First-principles data

Within PBEsol ΔSCF on r2SCAN+rVV10 geometries, an O atom (in O4Ru; bonded to Ru; one of 2 alike) of reacted RuO4 (turned into CH3O4Ru (with CH3 from the slab, on Si)) on α-cristobalite SiO2(101) with a surface Si–CH3 density of 4.9 nm⁻² (0.61 nm⁻² coverage) (remark: its lab check passed, but had no case like this; other products may be lower; less sure, as electrons probably drifted into a level that the hole pulls down) is found to have a core-level O 1s binding energy (from the vacuum level of the adsorbate-free surface, calibrated to one measured line) of 536.93 eV and a core-level O 1s binding-energy shift (relative to the substrate's own line) of 0.14 eV.